First-principles data

| Crystal | Symmetry | Method | Result |
|---|---|---|---|
| thortveitite-type Mg2As2O7 | - | r2SCAN shifted to the HSE06 gap | n (λ = 589 nm, E nearly ⊥ bc) 1.71; nb(589 nm) 1.72; n (λ = 589 nm, E at 8° to c) 1.73 |
| rhombohedral Sr3YbIrO6 | R-3c, #167 | r2SCAN shifted to the HSE06 gap | ordinary index no at 589 nm (E ⊥ c) 1.99; RI at 589 nm (along c) 2.52 |